substrate-free Hf0.5Zr0.5O2 film with a thickness of 8 cation layers, cut parallel to the (011) plane of the polar Pca21 crystal, polar axis c, Hf and Zr in alternate planes, 1×2 cell, with 3 × (OH⁻ added on the positive face and H⁺ added on the negative face) per 75 Å² cell by r2SCAN+rVV10 (remark: not checked against measurements; it may have no barrier to the lower form; only metastable) → mean cation Bader charge in cation layer 8 (counted from the polarization's positive face) 2.61 e